First-principles data

## CuFe (space group R-3m)
DFT-PBEsol results
density: 8.873 g/cm³
mean distance to the nearest neighbour: 2.473 Å
lattice constant a: 2.473 Å
lattice constant c: 12.65 Å
mean distance from the Cu site to its 12 nearest neighbours: 2.510 Å

## monoclinic Cu1 H2 O4 Si1 (space group Pm)
DFT-PBEsol results
density: 4.328 g/cm³
mean distance to the nearest neighbour: 1.355 Å
lattice constant a: 4.483 Å
lattice constant b: 2.736 Å
lattice constant c: 5.040 Å
β of the conventional cell: 101.9 °
expt.: Cu1 H2 O4 Si1 (dioptase, R-3): density = 3.296 g/cm³ (single crystal, calculated from X-ray cell)